Calculated properties

Calculations on the reaction SnCl$_{3}$(OSiH$_{3}$)⁺(g) → SnCl$_{2}$(OSiH$_{3}$)(g) + Cl⁺(g) with ωB97M-V//ωB97X-D3(BJ) (remark: not checked against measurements; the ion is at best metastable) yield a reaction energy for dissociation at 0 K of 6.06 eV.
With ωB97M-V//ωB97X-D3(BJ), we obtain for the gas-phase dissociation [(GaH3)2]⁺ (in loosely held pieces) → GaH3⁺ (as loosely held pieces) + GaH3 (remark: not checked against measurements) a reaction energy for dissociation at 0 K of 2.27 eV.
Calculations on the gas-phase dissociation MoOCl(OiPr)⁻ → MoO(OiPr)⁻ + Cl with ωB97M-V//ωB97X-D3(BJ) (remark: not checked against measurements) yield a reaction energy for dissociation at 0 K of 4.91 eV.
With ωB97M-V//ωB97X-D3(BJ), we obtain for the gas-phase dissociation MgI(NH2)⁻ → Mg(NH2) + I⁻ (remark: not checked against measurements) a reaction energy for dissociation at 0 K of 1.26 eV.